Y2CdSe4 (P-6m2) / MACE-MPA-0+D3(BJ) (machine-learned potential) / volume: 32.3 A^3/atom
LaLuSc2O6 (P-3m1, #164), (0001)-plane biaxial strain: +1% / DFT (PBE) / volume: 14.5 A^3/atom
AgCuBr2 (P3m1, #156) / PW91 / theoretical band gap: 0.39 eV
Ge2SbGaTe5 (P3m1, #156) / r2SCAN meta-GGA (remark: doubtful: it includes the strain energy of another functional's geometry) / enthalpy of formation: -0.09 eV/atom
Cs3RbFeO3 (P-1) / PBE+U / theoretical lowest unoccupied minus highest occupied band energy on the Brillouin-zone sampling grid (can exceed the band gap, 0 if smaller than 0.1 eV): 1.35 eV
Bi2O2Se (I4/mmm, #139) / DFT (PBEsol) / bulk modulus: 88 GPa
W6ZnSiSe6 (P-6, #174), at p = 9 GPa / r2SCAN meta-GGA / theoretical band gap: 0.00 eV
ordered Sr0.5Ca0.5TiO3 (P4mm, #99), +3.6% (001) biaxial strain, out-of-plane dimension fixed / r2SCAN meta-GGA / conduction-band effective mass: 0.69 m_e
ZnSn3O4 (I4mm), -2% uniaxial strain along [001] / r2SCAN+D3(BJ) / conduction-band effective mass: 0.32 m_e
Cd3STe2 (I-4m2), -1% biaxial strain in the (100) plane / r2SCAN meta-GGA / theoretical band gap: 0.98 eV
ordered Mg0.125Cd0.125Zn0.75O (Cm, #8), (001)-plane biaxial strain: +0.5% / DFT-LDA / conduction-band effective mass: 0.16 m_e
CrO3 (Ama2, #40), (010)-plane biaxial strain: +0.8% / PBE+D3(BJ) (remark: doubtful) / directional harmonic mean hole mass ⟨1/mh*⟩⁻¹: 2.554 m_e
NaIn2CrF6 (Fm-3m, #225) / PBE+U / magnetization M: 0.30 μB per atom
CuAlCl2Br2 (Cm, #8), +2% [010] uniaxial strain, lateral dimensions fixed / PBE+D3(BJ) / conduction-band effective mass: 0.40 m_e
Sr2HfTiO6 (Amm2) / SevenNet-0 (machine-learned potential) / lowest Γ-point phonon frequency excluding acoustic modes (imaginary reported as negative): 69.00 1/cm
Ba3CdP2O (P4/mmm) / SevenNet-l3i5 (machine-learned potential) / lowest Γ-point phonon frequency excluding acoustic modes (imaginary reported as negative): -113.0 1/cm